Simulation summary

At the PBEsol on HSE06 geometries level, the vacancy-vacancy pair (V(Hf)–V(O)) in ferroelectric orthorhombic HfO2 (charge -1, spin 1/2, on the O site with 3 Hf at a mean 2.10 Å, about C1 symmetry, nucleus: O with 3 Hf at 2.09 to 2.10 Å, 2.71 Å from the atom with the most spin) (remark: this charge is never the stable one; the electron may be partly the host's own) shows a Fermi contact hyperfine coupling a_iso of ¹⁷O of -4.38 MHz, an electron–nuclear dipolar coupling constant T for ¹⁷O (A∥ = A_iso + 2T) of -4.78 MHz, a CQ(¹⁷O) of 1.24 MHz and a N↑ − N↓ in the atom's Voronoi cell of 0.029 electrons.

At the r²SCAN on HSE06 geometries level, Si on Al's site next to a vacancy of O in α-Al2O3 (R-3c) (charge -2, spin 1/2, about C1 symmetry, nucleus: O with 3 Al at 1.78 to 1.85 Å, 2.37 Å from the atom with the most spin) (remark: in a test radical the isotropic part was over 25% off the all-electron value) shows a Fermi contact hyperfine coupling a_iso of ¹⁷O of -86.9 MHz and an electron–nuclear dipolar coupling constant T for ¹⁷O (A∥ = A_iso + 2T) of -11.0 MHz.

At the PBEsol on HSE06 geometries level, the Li interstitial in α-quartz SiO2 (P3221, no. 154) (charge 0, spin 1/2, about C1 symmetry, nucleus: O with 2 Si at 1.60 to 1.65 Å, 1.65 Å from the atom with the most spin) (remark: this charge is never the stable one; its structure isn't quite that of the measured centre) shows a Fermi contact hyperfine coupling a_iso of ¹⁷O of -75.9 MHz, an electron–nuclear dipolar coupling constant T for ¹⁷O (A∥ = A_iso + 2T) of -2.99 MHz, a CQ(¹⁷O) of -5.62 MHz and a N↑ − N↓ in the atom's Voronoi cell of 0.033 electrons.

At the r²SCAN on HSE06 geometries level, Al at the Hf position in HfZrO4 (Pc, no. 7) (polar orthorhombic phase, Hf and Zr in alternate (001) planes, charge 0, spin 1/2, about C1 symmetry, nucleus: O with 1 Hf at 2.02 Å and 2 Zr at 2.02 to 2.12 Å, 2.81 Å from the atom with the most spin) (remark: a lower, rearranged state exists; in a test radical the isotropic part was over 25% off the all-electron value) shows a Fermi contact hyperfine coupling a_iso of ¹⁷O of -3.51 MHz and an electron–nuclear dipolar coupling constant T for ¹⁷O (A∥ = A_iso + 2T) of -3.16 MHz.

At the PBEsol on HSE06 geometries level, Cu at the Ti position in rutile (TiO2) (charge -2, spin 1/2, about C2h symmetry, nucleus: O with 2 Ti at 1.85 Å and 1 Cu at 2.09 Å, 2.09 Å from the atom with the most spin, mean of 2 alike) shows a Fermi contact hyperfine coupling a_iso of ¹⁷O of -6.04 MHz, an electron–nuclear dipolar coupling constant T for ¹⁷O (A∥ = A_iso + 2T) of -2.16 MHz, a CQ(¹⁷O) of -1.99 MHz and a N↑ − N↓ in the atom's Voronoi cell of 0.009 electrons.

At the HSE06 hybrid DFT level, Ag at the Ga position in InGaZnO4 (P2/m, no. 10) (Ga and Zn ordered in rows, charge -1, spin 1/2, about Cs symmetry, nucleus: O with 1 Ga at 1.90 Å, 2 Zn at 2.02 Å and 1 Ag at 2.15 Å, 2.15 Å from the atom with the most spin) shows a Fermi contact hyperfine coupling a_iso of ¹⁷O of -55.5 MHz, an electron–nuclear dipolar coupling constant T for ¹⁷O (A∥ = A_iso + 2T) of -28.7 MHz, a N↑ − N↓ in the atom's Voronoi cell of 0.169 electrons, a PAW-sphere s spin population of the atom of 0.008 electrons and an integrated p spin density inside the atomic PAW sphere of 0.146 electrons.

At the DD-PBE0 on HSE06 geometries level, a vacancy of Si in Si2N2O (Cmc21) (charge -3, spin 1/2, about C1 symmetry, nucleus: O with 2 Si at 1.61 to 1.67 Å, 2.73 Å from the atom with the most spin) shows a Fermi contact hyperfine coupling a_iso of ¹⁷O of -5.53 MHz, an electron–nuclear dipolar coupling constant T for ¹⁷O (A∥ = A_iso + 2T) of -1.88 MHz, a CQ(¹⁷O) of -4.59 MHz and a N↑ − N↓ in the atom's Voronoi cell of 0.009 electrons.

At the r²SCAN on HSE06 geometries level, N on O's site in rutile SnO2 (P42/mnm) (charge +1, spin 1, about Cs symmetry, nucleus: O with 3 Sn at 2.07 to 2.08 Å, 2.73 Å from the atom with the most spin, mean of 2 alike) (remark: this charge is never the stable one; in a test radical the isotropic part was over 25% off the all-electron value) shows a Fermi contact hyperfine coupling a_iso of ¹⁷O of -6.31 MHz and an electron–nuclear dipolar coupling constant T for ¹⁷O (A∥ = A_iso + 2T) of -7.09 MHz.

At the DD-PBE0 on HSE06 geometries level, N on O's site next to N on O's site in beta-Ga2O3 (C2/m) (charge -1, spin 1/2, on the O site with 3 Ga at a mean 1.87 Å and the O site with 3 Ga at a mean 1.87 Å, about C2h symmetry, nucleus: O with 3 Ga at 1.83 to 1.97 Å, 2.95 Å from the atom with the most spin, mean of 4 alike) (remark: this charge is never the stable one) shows a Fermi contact hyperfine coupling a_iso of ¹⁷O of -1.03 MHz, an electron–nuclear dipolar coupling constant T for ¹⁷O (A∥ = A_iso + 2T) of -0.99 MHz, a CQ(¹⁷O) of 5.07 MHz and a N↑ − N↓ in the atom's Voronoi cell of 0.004 electrons.

At the DD-PBE0 on HSE06 geometries level, a vacancy of Hf in HfSiO4 (I41/amd) (charge +1, spin 1/2, about C1 symmetry, nucleus: O with 1 Si at 1.70 Å and 1 Hf at 2.34 Å, with the most spin) (remark: the state is in doubt) shows a Fermi contact hyperfine coupling a_iso of ¹⁷O of -44.0 MHz, an electron–nuclear dipolar coupling constant T for ¹⁷O (A∥ = A_iso + 2T) of -132 MHz, a CQ(¹⁷O) of -14.6 MHz and a N↑ − N↓ in the atom's Voronoi cell of 0.885 electrons.

According to PBEsol on HSE06 geometries, N at the O position in rutile GeO2 (charge 0, spin 1/2, about C2v symmetry, nucleus: O with 3 Ge at 1.87 to 1.91 Å, 2.69 Å from the atom with the most spin, mean of 4 alike) has a Fermi contact hyperfine coupling a_iso of ¹⁷O of -1.11 MHz, an electron–nuclear dipolar coupling constant T for ¹⁷O (A∥ = A_iso + 2T) of -3.72 MHz, a CQ(¹⁷O) of 7.46 MHz and a N↑ − N↓ in the atom's Voronoi cell of 0.019 electrons.

According to PBEsol on HSE06 geometries, P on O's site in wurtzite ZnO (P63mc) (charge 0, spin 1/2, about C1 symmetry, nucleus: O with 4 Zn at 1.96 to 1.99 Å, 3.29 Å from the atom with the most spin) has a Fermi contact hyperfine coupling a_iso of ¹⁷O of -9.79 MHz, an electron–nuclear dipolar coupling constant T for ¹⁷O (A∥ = A_iso + 2T) of -5.98 MHz, a CQ(¹⁷O) of -0.52 MHz and a N↑ − N↓ in the atom's Voronoi cell of 0.037 electrons.

According to DD-PBE0 on HSE06 geometries, the C-H pair (C(O)–H(i)) in baddeleyite (ZrO2) (charge 0, spin 1/2, on the O site with 3 Zr at a mean 2.09 Å, about C1 symmetry, nucleus: O with 3 Zr at 2.06 to 2.16 Å, 2.9 Å from the atom with the most spin) (remark: this charge is never the stable one) has a Fermi contact hyperfine coupling a_iso of ¹⁷O of -9.43 MHz, an electron–nuclear dipolar coupling constant T for ¹⁷O (A∥ = A_iso + 2T) of -4.59 MHz, a CQ(¹⁷O) of -0.63 MHz and a N↑ − N↓ in the atom's Voronoi cell of 0.032 electrons.

According to PBEsol on HSE06 geometries, the Ti-O pair (Ti(In)–O(i)) in c-In2O3 (charge 0, spin 1/2, on the In site with 6 O at a mean 2.19 Å, about C1 symmetry, nucleus: O with 1 Ti at 1.85 Å, 1 O at 2.04 Å and 1 In at 2.15 Å, part of the defect and with the most spin) (remark: this charge is never the stable one) has a Fermi contact hyperfine coupling a_iso of ¹⁷O of -33.2 MHz, an electron–nuclear dipolar coupling constant T for ¹⁷O (A∥ = A_iso + 2T) of -74.4 MHz, a CQ(¹⁷O) of -6.09 MHz and a N↑ − N↓ in the atom's Voronoi cell of 0.481 electrons.